Simulation summary

formula	symmetry	method	result
Sc5MgIr6	Immm	DFT-r2SCAN	small-sphere absorption in water over the 400–700 nm range 23 μm²/μm³; small-sphere absorption in water over the 700–1350 nm range 3.9 μm²/μm³
Y2Hf2O7 pyrochlore	-	DFT-r2SCAN	band gap pressure coefficient -15.1 meV/GPa; theoretical volume deformation potential of the band gap aV 2.76 eV; theoretical direct-gap volume deformation potential aV 2.76 eV; modulus of hydrostatic compression 182 GPa
Rb2BaH4	I-42d	DFT-HSE06	theoretical E_gap 3.81 eV
Zr3NiIr2Zn3	P-62m	DFT-r2SCAN	real part of the dielectric constant at a wavelength of 633 nm 5.7; imaginary part of the dielectric function at 633 nm 22
MgNiIn	P21/m	DFT-r2SCAN	zz component of the Mg electric-field-gradient tensor in its principal axis system 2.36 ×10²¹ V/m²; asymmetry parameter of the electric field gradient at Mg 0.63; magnitude of CQ(Mg) 11.4 MHz; highest pure quadrupole resonance frequency of magnesium 3.20 MHz; zz component of the Ni electric-field-gradient tensor in its principal axis system 1.87 ×10²¹ V/m²; asymmetry parameter of the electric field gradient at Ni 0.61
La2Pd4Ga3Sb	P-4m2	DFT-r2SCAN	real part of the dielectric constant at a wavelength of 633 nm -7.7; imaginary part of the dielectric function at 633 nm 16
BaCuTiSe3	Cmcm	DFT-r2SCAN	CBM effective mass 0.98 mₑ
InSiAs	Imm2	r2SCAN+rVV10 shifted to the HSE06 gap	na(589 nm) 4.04; refractive index nb at 589 nm 4.57; index of refraction for c-polarized light (589 nm) 4.29